Computed values

| Crystal | System | Method | Remark | Result |
|---|---|---|---|---|
| Si(110) with H beyond one per top Si atom, the excess being 6.4 per nm² | recoil ejection of SiH3 from the surface, kick along the outward normal to the group SiH3 as a whole, which has 1 Si-Si bond to the surface and whose Si lies 1.36 Å below the highest atom, 1.25 nm² cell at 0 K | PBEsol on r2SCAN geometries | the same calculation in r2SCAN missed its lab check on differences between elements' cohesive energies | frozen-geometry removal energy E_rem of neutral SiH3 3.30 eV |
| rearranged form of amorphous HfO2 with F, then modified (added HF: 0.8 per nm²) | recoil ejection of OH from the surface, kick along the outward normal to the group OH as a whole, which has 2 O-Hf bonds to the surface and whose O lies 2.52 Å below the highest atom, 1.19 nm² cell at 0 K | r2SCAN+rVV10 on r2SCAN geometries | not checked against measurements; a learned potential made the glass | frozen-geometry removal energy E_rem of neutral OH 6.67 eV |
| initially clean Al(111) with 10.9 O atoms added per nm² | recoil ejection of Al from the surface, kick along the outward normal to the Al atom, which has 9 Al-Al and 3 Al-O bonds to the surface and lies 0.68 Å below the highest atom, 0.83 nm² cell at 0 K | PBEsol on r2SCAN geometries | the same calculation in r2SCAN missed its lab check on differences between elements' cohesive energies | frozen-geometry removal energy E_rem of neutral Al 7.85 eV |
| hydrogen-terminated Si0.5Ge0.5 (100) in the 2×1 reconstruction with singly capped dimer atoms | recoil ejection of GeH from the surface, kick along the outward normal to the group GeH as a whole, which has 3 Ge-Si bonds to the surface and whose Ge lies 1.49 Å below the highest atom, 1.22 nm² cell at 0 K | r2SCAN+rVV10 on r2SCAN geometries | not checked against measurements | frozen-geometry removal energy E_rem of neutral GeH 6.60 eV |
| reconstructed OH-terminated amorphous SiO2 after addition of HCl at 1.4 per nm² | recoil ejection of SiCl(OH) from the surface, kick along the outward normal to the group SiCl(OH) as a whole, which has 2 Si-O bonds to the surface and whose Si lies 2.65 Å below the highest atom, 1.45 nm² cell at 0 K | r2SCAN+rVV10 on r2SCAN geometries | not checked against measurements; a learned potential made the glass | frozen-geometry removal energy E_rem of neutral SiCl(OH) 11.42 eV |
| initially clean Mo(110) with 1.2 Cl atoms added per nm² | recoil ejection of Cl from the surface, kick along the outward normal to the Cl atom, which has 3 Cl-Mo bonds to the surface and is outermost, 0.84 nm² cell at 0 K | r2SCAN+rVV10 on r2SCAN geometries | the same calculation in r2SCAN missed its lab check on differences between elements' cohesive energies | frozen-geometry removal energy E_rem of neutral Cl 4.59 eV |